Computed values

At the r2SCAN-D4/SMD//B3LYP-D4 level, the breaking of the germanium-germanium bond in Ge(OH)F2-GeH3 (a molecular model of germanium) by the HF2⁻ ion in water (3 additional explicit water molecules, 1 M etchant, associative mechanism) (remark: this method missed its lab check) shows a ΔGRC relative to isolated reactants (T = 25 °C) of 17.8 kJ mol⁻¹, a Gibbs free energy of the first intermediate (adduct) relative to the separated reactants at 25 °C of -4.4 kJ mol⁻¹, a TS2 free energy at 25 °C referenced to infinitely separated reactants (Ge-F bond forming, 3 H transfers) of 28.8 kJ mol⁻¹, a relative Gibbs energy of the adduct INT2 (25 °C, separated reactants as zero) of -0.3 kJ mol⁻¹, a Gibbs energy of the third transition state relative to the separated reactants (Ge-Ge breaks and H transfer, 25 °C) of 119.1 kJ/mol and a Gibbs free energy change ΔG from the free reactants to the 3rd intermediate (bond broken, central atom bearing a new group) at 25 °C of 96.4 kJ mol⁻¹. At the ωB97M-V/SMD//B3LYP-D4 level, Sc–O bond cleavage in ScF2(H2O)-OSc(OH)2(H2O) (a cluster model of Sc2O3) by F⁻ in aqueous solution (3 extra explicit H2O, [etchant] = 1 M, incoming ligand coordinates to the metal first) (remark: this method missed its lab check; includes the metal's uptake of water; the metal may hold too few waters; forms with a further bridge, which can be much lower, were left out) shows a ΔGRC relative to isolated reactants (T = 25 °C) of -70.8 kJ mol⁻¹, a ΔG of the first intermediate (bond unbroken, new non-aqua ligand on the metal) vs. separated reactants at 25 °C of -104.1 kJ mol⁻¹, a ΔG‡ of TS2 (2 H transfers) measured from the separated reactants at 25 °C of -50.8 kJ mol⁻¹, a Gibbs free energy of the second intermediate (bond intact, new non-water ligand on the metal) relative to the separated reactants at 25 °C of -62.8 kJ mol⁻¹ and a Gibbs free energy change from the isolated reactants to transition state 3 (scandium–oxygen bond scission) at 25 °C of -54.6 kJ mol⁻¹. According to ωB97M-V/SMD//B3LYP-D4, the Si-Si bond rupture of Si(OH)F-Si under attack by OH⁻ (with N(CH3)4⁺) in aqueous solution, on an edge of a ten-atom cage of silicon with H caps, as on a (100) face (cluster model) (3 extra explicit H2O, [preassociated etchant] = 1 M, associative mechanism) (remark: this method missed its lab check) has a ΔGRC relative to isolated reactants (T = 25 °C) of -35.6 kJ mol⁻¹, a first transition-state Gibbs energy referenced to infinitely separated reactants (silicon–oxygen bond formation and 2 hydrogen transfers, 25 °C) of 20.2 kJ mol⁻¹, a Gibbs free energy of the first intermediate (adduct) relative to the separated reactants at 25 °C of -35.1 kJ mol⁻¹, a ΔG(TS2, Si–Si cleavage) vs. separated reactants at 25 °C of -34.0 kJ mol⁻¹, a relative Gibbs energy ΔG of INT2 (bond cleaved, incoming group bound to the central atom, 25 °C, separated reactants as zero) of -56.6 kJ mol⁻¹ and a Gibbs free energy of TS3 (H transfer) relative to the separated reactants at 25 °C of -41.0 kJ mol⁻¹. At the ωB97M-V/C-PCM//B3LYP-D4 level, HF-mediated Ge–O bond scission in the GeO2 model cluster Ge(OH)3-OGe(OH)3 in water (1 extra explicit H2O, etchant concentration 1 mol/L, stepwise via adduct) (remark: this method missed its lab check) shows a ΔGRC relative to isolated reactants (T = 25 °C) of 29.3 kJ mol⁻¹, a ΔG‡(TS1) vs. separated reactants (Ge–F formation + H transfer, 25 °C) of 38.1 kJ mol⁻¹, a Gibbs free energy of the first intermediate (adduct) relative to the separated reactants at 25 °C of 26.9 kJ mol⁻¹, a relative Gibbs energy of the adduct INT2 (25 °C, separated reactants as zero) of 6.7 kJ mol⁻¹, a TS3 Gibbs energy vs. free reactants (2 H transfers, 25 °C) of 36.3 kJ mol⁻¹ and a ΔG(separated reactants → adduct IM3) at 25 °C of 5.6 kJ mol⁻¹. According to ωB97M-V/C-PCM//B3LYP-D4, the aqueous cleavage of the Si-Si bond of SiH2(SiH3)-SiH3 (a cluster model of silicon) by OH⁻ (1 further explicit water, etchant at 1 mol/L, associative path) (remark: this method missed its lab check; with so few waters the separated reactants lie too high, so the etchant seems too reactive) has a ΔGRC relative to isolated reactants (T = 25 °C) of 31.0 kJ mol⁻¹, a Gibbs free energy of the first intermediate (adduct) relative to the separated reactants at 25 °C of -15.0 kJ mol⁻¹, a ΔG(TS2, Si–Si cleavage) vs. separated reactants at 25 °C of -5.8 kJ mol⁻¹, a relative Gibbs energy ΔG of INT2 (bond cleaved, incoming group bound to the central atom, 25 °C, separated reactants as zero) of -17.4 kJ mol⁻¹, a Gibbs free energy of TS3 (H transfer) relative to the separated reactants at 25 °C of -15.0 kJ mol⁻¹ and a G(product complex) − G(separated reactants) at 25 °C of -89.5 kJ mol⁻¹. According to ωB97M-V/C-PCM//B3LYP-D4, H3PO4 attack on the phosphosilicate glass (PSG) model cluster PO(OH)2-OPO(OH)2 in water with rupture of the P–O bond (3 additional explicit water molecules, 1 M etchant, associative mechanism) (remark: this method missed its lab check) has a ΔGRC relative to isolated reactants (T = 25 °C) of -16.2 kJ mol⁻¹, a ΔG‡(TS1) vs. separated reactants (P–O formation + H transfer, 25 °C) of 85.7 kJ mol⁻¹, a Gibbs energy of the addition intermediate at 25 °C measured from the isolated reactants of 70.7 kJ mol⁻¹, a ΔG(TS2, P–O cleavage + H transfer) vs. separated reactants at 25 °C of 67.3 kJ mol⁻¹ and a G(product complex) − G(separated reactants) at 25 °C of -0.6 kJ mol⁻¹. According to r2SCAN-D4/SMD//B3LYP-D4, the aqueous Si-Si bond oxidation reaction Si(SiH3)(OH)2-SiH3 + HOCl (cluster model of silicon) (3 additional explicit water molecules, 1 M etchant, single-step oxidation) (remark: this method missed its lab check) has a ΔGRC relative to isolated reactants (T = 25 °C) of 17.2 kJ mol⁻¹, a Gibbs energy of the transition state relative to the separated reactants (2 Si-O bonds form, Si-Si breaks, O-Cl breaks and 2 H transfers, 25 °C) of 54.1 kJ/mol and a G(product complex) − G(separated reactants) at 25 °C of -465.9 kJ mol⁻¹. At the PBE0-D3(BJ)/SMD//B3LYP-D4 level, Hf-O bond scission in Hf(OSiH3)2(OH)-OSiH3 (Hf silicate cluster model) by aqueous HF in the presence of H3O⁺ (3 more waters included explicitly, 1 mol dm⁻³ etchant with its components already associated, metal first takes up the new ligand) (remark: this method missed its lab check; includes the metal's uptake of water; the metal may hold too few waters; forms with a further bridge, which can be much lower, were left out) shows a ΔGRC relative to isolated reactants (T = 25 °C) of -56.1 kJ mol⁻¹, a ΔG‡(TS1) vs. separated reactants (Hf–F formation + H transfer, 25 °C) of -21.0 kJ mol⁻¹, a ΔG of the first intermediate (bond unbroken, new non-aqua ligand on the metal) vs. separated reactants at 25 °C of -68.2 kJ mol⁻¹, a Gibbs free energy of the second intermediate (bond intact, new non-water ligand on the metal) relative to the separated reactants at 25 °C of -75.2 kJ mol⁻¹, a Gibbs free energy change from the isolated reactants to transition state 3 (hafnium–oxygen bond scission) at 25 °C of -45.2 kJ mol⁻¹ and a G(product complex) − G(separated reactants) at 25 °C of -76.0 kJ mol⁻¹. According to ωB97M-V/SMD//B3LYP-D4, the Ge-Ge bond of the germanium cluster model Ge(GeH3)2(OH)-GeH3 undergoing oxidation by H2O2 plus F⁻ in aqueous solution (microsolvated by 3 additional waters, 1 M etchant with its components preassociated, oxidation via a stepwise route) (remark: this method missed its lab check) has a ΔGRC relative to isolated reactants (T = 25 °C) of 7.9 kJ mol⁻¹, a Gibbs energy of the addition intermediate at 25 °C measured from the isolated reactants of 71.4 kJ mol⁻¹, a ΔG(TS2) vs. separated reactants (Ge–O formation, Ge–Ge and O–O scission, H transfer, 25 °C) of 129.1 kJ mol⁻¹ and a G(product complex) − G(separated reactants) at 25 °C of -353.3 kJ mol⁻¹. According to LC-ωPBE-D3(BJ)/SMD//B3LYP-D4, Si–H cleavage of SiH(OH)2-H by F⁻ (in water) (3 additional explicit water molecules, 1 M etchant, associative mechanism) (remark: this method missed its lab check) has a ΔGRC relative to isolated reactants (T = 25 °C) of 21.6 kJ mol⁻¹, a Gibbs free energy of the first transition state (Si-F bond formation) relative to the separated reactants at 25 °C of 51.9 kJ mol⁻¹, a Gibbs free energy of the first intermediate (adduct) relative to the separated reactants at 25 °C of 36.0 kJ mol⁻¹, a Gibbs energy at 25 °C of the second transition state, where the silicon–hydrogen bond breaks, referenced to infinitely separated reactants of 85.4 kJ mol⁻¹, a relative Gibbs energy ΔG of INT2 (bond cleaved, incoming group bound to the central atom, 25 °C, separated reactants as zero) of 60.9 kJ mol⁻¹ and a G(product complex) − G(separated reactants) at 25 °C of -52.3 kJ mol⁻¹. According to r2SCAN-D4/SMD//B3LYP-D4, Br2 oxidation of the Si–H bond in Si(OSiH3)3-H in water (cluster model of native oxide on Si) (3 additional explicit water molecules, 1 M etchant, single-step oxidation) (remark: this method missed its lab check) has a ΔGRC relative to isolated reactants (T = 25 °C) of 33.8 kJ mol⁻¹, a Gibbs energy of the transition state relative to the separated reactants (Si-O forms, H-Br forms, Si-H breaks and Br-Br breaks, 25 °C) of 56.9 kJ/mol and a G(product complex) − G(separated reactants) at 25 °C of -236.5 kJ mol⁻¹. According to LC-ωPBE-D3(BJ)/SMD//B3LYP-D4, the aqueous cleavage of the Si-N bond of Si(CH2SiH3)(OH)2-NHSiH3 (a cluster model of SiCN) by HF with HCl (3 further explicit waters, etchant at 1 mol/L, its parts already together, associative path) (remark: this method missed its lab check) has a ΔGRC relative to isolated reactants (T = 25 °C) of 2.1 kJ mol⁻¹, a Gibbs free energy of the first transition state (Si-F bond formation) relative to the separated reactants at 25 °C of 27.3 kJ mol⁻¹, a Gibbs energy of the addition intermediate at 25 °C measured from the isolated reactants of -9.6 kJ mol⁻¹, a Gibbs energy at 25 °C of the second transition state, where the silicon–nitrogen bond breaks, referenced to infinitely separated reactants of -2.6 kJ mol⁻¹ and a G(product complex) − G(separated reactants) at 25 °C of -70.8 kJ mol⁻¹. According to r2SCAN-D4/SMD//B3LYP-D4, the aqueous cleavage of the Ti-N bond of Ti(OH)3-NHTi(OH)3 (a cluster model of the oxidised surface of a nitride of Ti) by NH2OH (by its O) (3 extra explicit H2O, [etchant] = 1 M, incoming ligand coordinates to the metal first) (remark: this method missed its lab check; includes the metal's uptake of water; the metal may hold too few waters; forms with a further bridge, which can be much lower, were left out) has a ΔGRC relative to isolated reactants (T = 25 °C) of -35.9 kJ mol⁻¹, a ΔG‡(TS1) vs. separated reactants (Ti–O formation + H transfer, 25 °C) of -32.7 kJ mol⁻¹ and a Gibbs free energy change from the separated reactants to the bond-intact intermediate bearing a new non-water ligand on the metal center at 25 °C of -42.9 kJ mol⁻¹. At the PBE0-D3(BJ)/SMD//B3LYP-D4 level, the aqueous cleavage of the Si-N bond of Si(SiH3)3-NHSiH3 (a cluster model of silicon-rich nitride) by F⁻ (3 additional explicit water molecules, 1 M etchant, associative mechanism) (remark: this method missed its lab check) shows a ΔGRC relative to isolated reactants (T = 25 °C) of 31.0 kJ mol⁻¹, a Gibbs free energy of the first transition state (Si-F bond formation) relative to the separated reactants at 25 °C of 61.1 kJ mol⁻¹, a Gibbs free energy of the first intermediate (adduct) relative to the separated reactants at 25 °C of 46.5 kJ mol⁻¹, a Gibbs free energy of the second transition state (H transfer) relative to the separated reactants at 25 °C of 74.2 kJ mol⁻¹ and a relative Gibbs energy of the adduct INT2 (25 °C, separated reactants as zero) of 74.3 kJ mol⁻¹. At the DLPNO-CCSD(T)/CBS//B3LYP-D4 plus ωB97M-V/SMD solvation level, the aqueous reaction of HF with Si(OH)3–NHSiH3 (a molecular model of silicon nitride) to cleave the Si–N linkage (1 extra explicit H2O, etchant concentration 1 mol/L, stepwise via adduct) (remark: this method missed its lab check) shows a ΔGRC relative to isolated reactants (T = 25 °C) of 25.7 kJ mol⁻¹, a Gibbs free energy of the first transition state (Si-F bond formation) relative to the separated reactants at 25 °C of 70.2 kJ mol⁻¹, a Gibbs energy of the addition intermediate at 25 °C measured from the isolated reactants of -16.3 kJ mol⁻¹, a Gibbs energy at 25 °C of the second transition state, where the silicon–nitrogen bond breaks, referenced to infinitely separated reactants of -11.9 kJ mol⁻¹ and a G(product complex) − G(separated reactants) at 25 °C of -37.1 kJ mol⁻¹. At the r2SCAN-D4/SMD//B3LYP-D4 level, the aqueous cleavage of the Al-N bond of Al(NH2)2(NH3)-NHAl(NH2)2(NH3) (a cluster model of AlN) by acid hydrolysis with H3O⁺ (3 further explicit waters, etchant at 1 mol/L, hydrolysis) (remark: this method missed its lab check; includes the metal's uptake of water; the metal may hold too few waters; forms with a further bridge, which can be much lower, were left out) shows a ΔGRC relative to isolated reactants (T = 25 °C) of -368.0 kJ mol⁻¹, a free energy change from the separate reactants to the Al-N bond-breaking transition state at 25 °C of -315.4 kJ mol⁻¹ and a G(product complex) − G(separated reactants) at 25 °C of -369.9 kJ mol⁻¹. According to r2SCAN-D4/SMD//B3LYP-D4, Si-O bond cleavage in Si(C6H5)(OH)2-OSiH3 by HF2⁻ in water (cluster model of a low-k film or silane monolayer) (3 additional explicit water molecules, 1 M etchant, associative mechanism) (remark: this method missed its lab check) has a ΔGRC relative to isolated reactants (T = 25 °C) of 1.9 kJ mol⁻¹, a Gibbs free energy of the first transition state (Si-F bond formation) relative to the separated reactants at 25 °C of 39.8 kJ mol⁻¹, a Gibbs free energy of the first intermediate (adduct) relative to the separated reactants at 25 °C of 25.1 kJ mol⁻¹, a relative Gibbs energy of the adduct INT2 (25 °C, separated reactants as zero) of 30.5 kJ mol⁻¹, a Gibbs free energy change from the isolated reactants to transition state 3 (silicon–oxygen bond scission) at 25 °C of 35.9 kJ mol⁻¹ and a G(product complex) − G(separated reactants) at 25 °C of -5.7 kJ mol⁻¹. According to ωB97M-V/SMD//B3LYP-D4, the aqueous cleavage of the Si-O bond of Si(NH2)3-OSiH3 (a cluster model of silicon oxynitride) by OH⁻ with N(CH3)4⁺ (3 further explicit waters, etchant at 1 mol/L, its parts already together, associative path) (remark: this method missed its lab check) has a ΔGRC relative to isolated reactants (T = 25 °C) of 19.9 kJ mol⁻¹, a ΔG‡(TS1) vs. separated reactants (Si–O formation + H transfer, 25 °C) of 56.7 kJ mol⁻¹, a Gibbs energy of the addition intermediate at 25 °C measured from the isolated reactants of 20.9 kJ mol⁻¹, a Gibbs energy at 25 °C of the second transition state, where the silicon–oxygen bond breaks, referenced to infinitely separated reactants of 39.2 kJ mol⁻¹ and a G(product complex) − G(separated reactants) at 25 °C of -9.3 kJ mol⁻¹. At the ωB97M-V/SMD//B3LYP-D4 level, the aqueous cleavage of the Si-Ge bond of SiH3-GeH3 (a cluster model of SiGe) by water (helped by NH3) (3 further explicit waters, etchant at 1 mol/L, direct path with no adduct) (remark: this method missed its lab check) shows a ΔGRC relative to isolated reactants (T = 25 °C) of 29.7 kJ mol⁻¹, a relative free energy of the first TS at 25 °C (Si–O formation, Si–Ge rupture and H transfer, separated reactants taken as zero) of 71.7 kJ mol⁻¹, a relative Gibbs energy ΔG of the intermediate (bond cleaved, incoming group bound to the central atom, 25 °C, separated reactants as zero) of 43.7 kJ mol⁻¹, a Gibbs free energy of the second transition state (H transfer) relative to the separated reactants at 25 °C of 50.2 kJ mol⁻¹ and a G(product complex) − G(separated reactants) at 25 °C of -34.9 kJ mol⁻¹. According to ωB97M-V/C-PCM//B3LYP-D4, Ge–Si bond cleavage in GeH(SiH3)2-SiH3 (SiGe cluster model) by HF2⁻ and NH4⁺ in aqueous solution (3 additional explicit water molecules, 1 M preassociated etchant, direct pathway without adduct formation) (remark: this method missed its lab check) has a ΔGRC relative to isolated reactants (T = 25 °C) of 37.9 kJ mol⁻¹, a Gibbs energy of activation Δ‡G at 25 °C referenced to the separated reactants (Ge–F bond making, Ge–Si bond breaking, hydrogen transfer) of 182.1 kJ mol⁻¹ and a G(product complex) − G(separated reactants) at 25 °C of 33.4 kJ mol⁻¹. At the r2SCAN-D4/SMD//B3LYP-D4 level, the aqueous oxidation of the Si-C bond of Si(OH)F2-CH2SiH3 (a cluster model of SiC or SiCO) by HO2⁻ (3 further explicit waters, etchant at 1 mol/L, multistep oxidation) (remark: this method missed its lab check) shows a ΔGRC relative to isolated reactants (T = 25 °C) of -26.5 kJ mol⁻¹, a Gibbs free energy of the first transition state (Si-O bond formation) relative to the separated reactants at 25 °C of 9.0 kJ mol⁻¹, a Gibbs energy of the addition intermediate at 25 °C measured from the isolated reactants of -20.0 kJ mol⁻¹, a Gibbs energy of the second transition state relative to the separated reactants (C-O forms, Si-C breaks and O-O breaks, 25 °C) of 26.6 kJ/mol and a G(product complex) − G(separated reactants) at 25 °C of -340.3 kJ mol⁻¹. According to r2SCAN-D4/SMD//B3LYP-D4, H3PO4-mediated Sc–O bond scission in the Sc2O3 model cluster ScCl2(H2O)-OSc(OH)2(H2O) in water (3 extra explicit H2O, [etchant] = 1 M, incoming ligand coordinates to the metal first) (remark: this method missed its lab check; includes the metal's uptake of water; the metal may hold too few waters; forms with a further bridge, which can be much lower, were left out) has a ΔGRC relative to isolated reactants (T = 25 °C) of -110.4 kJ mol⁻¹, a Gibbs free energy of the first transition state (Sc-O bond formation) relative to the separated reactants at 25 °C of -99.4 kJ mol⁻¹, a ΔG of the first intermediate (bond unbroken, new non-aqua ligand on the metal) vs. separated reactants at 25 °C of -153.2 kJ mol⁻¹, a Gibbs free energy of the second intermediate (bond intact, new non-water ligand on the metal) relative to the separated reactants at 25 °C of -126.2 kJ mol⁻¹, a Gibbs free energy change from the isolated reactants to transition state 3 (scandium–oxygen bond scission) at 25 °C of -116.0 kJ mol⁻¹ and a G(product complex) − G(separated reactants) at 25 °C of -132.3 kJ mol⁻¹. According to LC-ωPBE-D3(BJ)/SMD//B3LYP-D4, the aqueous cleavage of the Ga-N bond of GaCl2(H2O)-NHGa(OH)2(H2O) (a cluster model of GaN) by acid hydrolysis with H3O⁺ (3 further explicit waters, etchant at 1 mol/L, hydrolysis) (remark: this method missed its lab check; includes the metal's uptake of water; the metal may hold too few waters; forms with a further bridge, which can be much lower, were left out) has a ΔGRC relative to isolated reactants (T = 25 °C) of -5.2 kJ mol⁻¹, a free energy change from the separate reactants to the Ga-N bond-breaking transition state at 25 °C of 72.3 kJ mol⁻¹ and a G(product complex) − G(separated reactants) at 25 °C of -28.3 kJ mol⁻¹. At the ωB97M-V/C-PCM//B3LYP-D4 level, HF-mediated Hf–O bond scission in the HfO2 model cluster Hf(OH)3-OHf(OH)3 in water (4 extra explicit H2O, [etchant] = 1 M, incoming ligand coordinates to the metal first) (remark: this method missed its lab check; includes the metal's uptake of water; the metal may hold too few waters; forms with a further bridge, which can be much lower, were left out) shows a ΔGRC relative to isolated reactants (T = 25 °C) of -159.8 kJ mol⁻¹, a Gibbs free energy of the first transition state (Hf-F bond formation) relative to the separated reactants at 25 °C of -109.8 kJ mol⁻¹, a ΔG of the first intermediate (bond unbroken, new non-aqua ligand on the metal) vs. separated reactants at 25 °C of -209.9 kJ mol⁻¹, a ΔG‡ of TS2 (2 H transfers) measured from the separated reactants at 25 °C of -147.5 kJ mol⁻¹, a Gibbs free energy of the second intermediate (bond intact, new non-water ligand on the metal) relative to the separated reactants at 25 °C of -148.1 kJ mol⁻¹ and a Gibbs free energy change from the isolated reactants to transition state 3 (hafnium–oxygen bond scission) at 25 °C of -142.2 kJ mol⁻¹.